DFT results

compound & symmetry & system & functional & remark & defect formation enthalpy ΔH$_{f}$ [eV] \\
\hline
YScGe2O7 & C2 & neutral O vacancy (site 2 of 4), 33-atom cell, from the pure elements & DFT-LDA & doubtful: it includes the strain energy of another functional's geometry & 4.44 \\
In$_{7}$AlP$_{6}$As$_{2}$ & R3m & neutral Al-on-In antisite defect (AlIn) (site 7 of 7), 48-atom cell, from the pure elements & r2SCAN+rVV10 & doubtful: it includes the strain energy of another functional's geometry & -0.63 \\